Simulation summary

Formula & System & Functional & Remark & Isotropic ¹⁷⁷Hf hyperfine coupling a [MHz] & Axial ¹⁷⁷Hf hyperfine coupling b (A∥ = a + 2b) [MHz] \\
\hline
baddeleyite-type hafnium oxide & Mg_Hf–Ti_Hf complex, charge -1, spin 1/2, about C1 symmetry, nucleus: Hf with 7 O at 2.05 to 2.23 Å, 2.23 Å from the atom with the most spin & r2SCAN on HSE06 geometries & this charge is never the stable one; the isotropic part lacks core polarization & -17.1 & -0.47 \\